Computed values

## Au₃In₂Ag [C2/m, monoclinic], pressure: 6 GPa
r2SCAN+rVV10 results
near-Fermi-level density of states (DOS, window half-width ≈ 0.2 eV): 0.259 states/eV per atom

## Ag₂Ga₂Se₃Te [P3m1, trigonal]
DFT-LDA results
near-Fermi-level density of states (DOS, window half-width ≈ 0.2 eV): 0.749 states/eV per atom

## TaSbS₅ [I4mm, tetragonal]
GGA-PBEsol results
near-Fermi-level density of states (DOS, window half-width ≈ 0.2 eV): 0.432 states/eV per atom

## ordered Sn₀.₁Ge₀.₉ [Imm2, orthorhombic], pressure: 4 GPa
PBE+D3 results
near-Fermi-level density of states (DOS, window half-width ≈ 0.2 eV): 0.020 states/eV per atom